DFT results

Q: What does DFT-LDA give for VCo3 (No. 221)?
A: The DOS within ~0.4 eV of EF is 1.057 states/eV per atom.

Q: What does r²SCAN give for the point defect Va_{Zr}[0] (site 3 of 3) in HfZr3NbN5 (No. 160) (supercell of 30 atoms)?
A: The DOS within ~0.4 eV of EF is 0.313 states/eV per atom.

Q: What does HSE give for the point defect Bi_{Ta} in Ta2NbMoSe8 (No. 187) (25% Bi-doped)?
A: The DOS within ~0.4 eV of EF is 0.438 states/eV per atom.

Task: estimate the r²SCAN result for a neutral Si-on-Zr antisite (13-fold site) in Zr3Pt4Si4 (Immm) (33-atom cell).
Answer: DOS within ~0.4 eV of EF 0.339 states/eV per atom